Computed values

Sn_Al substitution at the Σ3 (112)[1-10] STGB in CsCl-type RuAl, 4.59 solute atoms/nm²
functional: r²SCAN
shortest Sn-Ru distance: 2.57 Å
shortest Sn-Al distance: 3.06 Å
Bader charge of the Sn solute: 0.59 e
expansion normal to the boundary, relative to the clean one: 0.19 Å